With r2SCAN, we obtain for Si: silicon with 2 O and 1 H added, in charge state −1, structure 3dafbf an E − E_initial of -0.41 eV. Calculations on HfO2: monoclinic HfO2 with 1 Ti added, and 1 Hf and 1 O removed, structure 9ced20 with PBEsol yield an E − E_initial of -0.50 eV.